Simulation summary

MgYIn2O (P4/mmm) by BEEF-vdW → density of states within about 0.4 eV of the Fermi level 0.546 states/eV per atom, highest zone-centre vibration of the computed cell 494.8 cm⁻¹
Cd2OTe (I-42d), +3% biaxial strain in the (001) plane, other dimensions held by PET-OMat-S (machine-learned potential) (remark: without LO-TO splitting) → highest zone-center phonon frequency 339 cm-1
MgCu2SiS4 (I-42m) by DFT (PBEsol) → lowest optical phonon at the zone centre (negative if imaginary) 82.99 cm⁻¹, mean electronic relative permittivity 6.945, long-wavelength refractive index (mean over directions) 2.635, birefringence (extraordinary less ordinary index) 0.088
AgBC4N4 (P-43m), -2% uniaxial strain along [001] by r2SCAN meta-GGA → calculated band gap 4.56 eV